Calculated properties

compound & case & theory & remark & energy of the transition state relative to the gas-phase reactant [eV] \\
\hline
the reaction H2O* → OH* + H* on Ru(0001) precovered with 1.3 cod per nm² & 1.59 nm² cell, cod: 1,5-cyclooctadiene & optB88-vdW//rev-vdW-DF2 & the same calculation in rev-vdW-DF2 missed its lab check on clean surfaces' barriers; any barrier to entering the layer is left out & 0.23 \\
Al(C$_2$H$_5$)$_3$* dissociation to Al(C$_2$H$_5$)$_2$* and C$_2$H$_5$* on the Al-terminated Al$_3$Ta(110) surface at a precoverage of 5.0 I nm⁻² & 1.4 nm² cell & RPBE//rev-vdW-DF2 & the saddle has no imaginary mode on a rigid slab; any barrier to entering the layer is left out & 1.03 \\
CoH(PF$_3$)$_4$* → CoH(PF$_3$)$_3$* + PF$_3$* over CoSi(100) terminated by Co and Si, N(CH$_3$)$_2$ precoverage 2.6 nm⁻² & 1.56 nm² cell & optB88-vdW//rev-vdW-DF2 & the same calculation in rev-vdW-DF2 missed its lab check on clean surfaces' barriers; only an estimate, as no saddle converged & 0.02 \\
dissociation of adsorbed SiH$_3$CH$_3$ into adsorbed SiH$_2$CH$_3$ and H on Cl-covered, Si-terminated tetragonal WSi$_2$(112) (8.0 Cl nm⁻²) & 1.24 nm² cell & rev-vdW-DF2 & this method missed its lab check on clean surfaces' barriers; the layer has a lower arrangement that the search missed; the surface itself rearranges; counts from the reactant's rearranged layer; the top may be too high, as its layer is in a higher form than the reactant's; may include a further rebuilding of the surface & 1.55 \\
Al(acac)(CH$_3$)$_2$ → Al(CH$_3$)$_2$ + acac, all adsorbed on Pt(111) & acac: acetylacetonate & optB88-vdW//rev-vdW-DF2 & the same calculation in rev-vdW-DF2 missed its lab check; a reactant or product has no intact minimum; further bonds break past the saddle & -1.04 \\
dissociation of adsorbed SiHCl$_3$ into adsorbed SiHCl$_2$ and Cl on O-covered, Si-terminated tetragonal MoSi$_2$(112) (12.1 O nm⁻²) & 1.24 nm² cell & optB88-vdW//rev-vdW-DF2 & the same calculation in rev-vdW-DF2 missed its lab check on clean surfaces' barriers; the layer has a lower arrangement that the search missed; the surface itself rearranges; may include a further rebuilding of the surface; the barrier may be too low, as DFT didn't follow the whole path & 0.57 \\
reaction TiCpCl3* → Ti(cyclo[CCHCHCHCH])Cl3* + H* on Al-terminated Al3Ti(110) precovered with 8.6 Cl per nm² & 1.4 nm² cell & optB88-vdW//rev-vdW-DF2 & the same calculation in rev-vdW-DF2 missed its lab check on clean surfaces' barriers; the surface itself rearranges; the layer rearranges into a higher form than its reference, and a lower one may exist; may include a further rebuilding of the surface; the layer is metastable & 1.40 \\
elementary step HCOOH* → HCO* + OH* on the Ir(111) surface precovered by acetylacetonate (3.1 per nm²) & 1.61 nm² cell, acac: acetylacetonate & RPBE//rev-vdW-DF2 & the layer has a lower arrangement that the search missed; counts from the reactant's rearranged layer; the top may be too high, as its layer is in a higher form than the reactant's; the search may have missed a lower arrangement of the layer; any barrier to entering the layer is left out & 1.99 \\